MgCd₂ZnO₄ [Pmm2, #25]
functional: TASK
calculated band gap: 1.7 eV

rock salt ZnTe [Fm3̄m, #225]
functional: DFT (PBEsol)
density of states within about 0.2 eV of the Fermi level: 0.508 states/eV per atom
mean Fermi velocity: 6.853 10⁵ m/s
energy relative to the zinc blende structure: 233.2 meV/atom

Rb₃ClBr₂ [P3̄m1, #164], at p = 0.5 GPa
functional: DFT-LDA
lowest optical phonon at the zone centre (negative if imaginary): 57.53 cm⁻¹
mean electronic relative permittivity: 2.701
long-wavelength refractive index (mean over directions): 1.644
birefringence (extraordinary less ordinary index): -0.001

HfAg [P4/nmm]
functional: PET-OMAD-S (machine-learned potential)
remark: without LO-TO splitting
highest zone-center phonon frequency: 165 cm-1

HfMoSn₂S₈ [C2/m, #12], (010) plane strained biaxially by +1.5%, remaining dimensions unchanged
functional: r2SCAN meta-GGA
mean distance to the nearest neighbour: 2.493 Å
shortest distance from Sn to its first shell of neighbours: 2.586 Å
longest distance from Sn to its first shell of neighbours: 2.628 Å

Sn₃GeO₈ [P4̄m2, #115]
functional: DFT (PBEsol)
lowest optical phonon at the zone centre (negative if imaginary): 52.10 cm⁻¹
mean electronic relative permittivity: 4.273
long-wavelength refractive index (mean over directions): 2.067
birefringence (extraordinary less ordinary index): 0.011

C40 TaGe₂
functional: PET-MAD-S 1.6 (machine-learned potential)
remark: without LO-TO splitting
highest zone-center phonon frequency: 240 cm-1

Mg2MoO5 [Cmcm]
functional: HSEsol
calculated band gap: 3.2 eV

Mg₅ZnS₃Se₃ [R3, #146]
functional: DFT (PBEsol)
calculated band gap: 2.4 eV

Ba2HfS2Se2 [I4/mmm]
functional: rVV10+SOC
lowest optical phonon at the zone centre (negative if imaginary): 58.29 cm⁻¹

VPd₂Al [Fm3̄m, #225]
functional: LDA (VWN)
remark: not the ground state
net magnetic moment: 0.4 μB/atom

NiSn [P6₃/mmc, #194], uniaxial ε_[0001] = +1.5%, ε⊥ = 0
functional: OFR2
density of states within about 0.2 eV of the Fermi level: 0.530 states/eV per atom
mean Fermi velocity: 6.892 10⁵ m/s
energy relative to the unstrained cell: 2.092 meV/atom
uniaxial stress, positive in tension: 2.879 GPa

SrAl₂SnO₆ [R3, #146]
functional: DFT (PBEsol)
static dielectric constant: 13

YCO₃F [P6̄2m, #189]
functional: r²SCANh
calculated band gap: 6.3 eV

MgZnS₂ [P3m1, #156], +2% uniaxial strain parallel to [11̄00]
functional: vdW-DF-cx
calculated band gap: 2.4 eV

Si₃Ge₇ [R3m, #160]
functional: GFN1-xTB (tight binding)
remark: without LO-TO splitting
highest zone-center phonon frequency: 423 cm-1

CaSn2Te3 [P-3m1]
functional: BLYP
volume: 36 Å³/atom

W [Pm-3n]
functional: DFT-LDA
density of states within about 0.4 eV of the Fermi level: 0.441 states/eV per atom

HgSc₄As₄S [R3m, #160]
functional: DFT (PBEsol)
formation energy: -0.7 eV/atom

RuAg [P4/mmm, #123]
functional: rSCAN
remark: doubtful: it includes the strain energy of another functional's geometry
formation energy: 0.7 eV/atom

2H-CuAlO₂
functional: DFT (PBEsol)
mean lattice thermal conductivity at 300 K: 61.04 W/(m K)
lattice thermal conductivity across the c axis at 300 K: 54.24 W/(m K)
lattice thermal conductivity along the c axis at 300 K: 74.66 W/(m K)
mean lattice thermal conductivity at 300 K with a single isotope of each element: 61.88 W/(m K)
expt.: CuAlO2 (delafossite, R-3m): thermal conductivity = 3.5 W/(m K) (298 K)

Li2Ba2SbBi [P-6m2]
functional: r²SCAN+D4
hole mass (harmonic mean over directions): 0.235 m_e

Zr₂Mo₃Cr [R3̄m, #166]
functional: HSE06 hybrid DFT
calculated band gap: 0.0 eV

In3AlSe6 [R3], -0.75% biaxial strain in the (0001) plane
functional: r2SCAN meta-GGA
lattice constant a: 6.749 Å
lattice constant c: 18.40 Å
density: 5.801 g/cm³
mean distance to the nearest neighbour: 2.605 Å
shortest distance from Al to its first shell of neighbours: 2.546 Å
longest distance from Al to its first shell of neighbours: 2.610 Å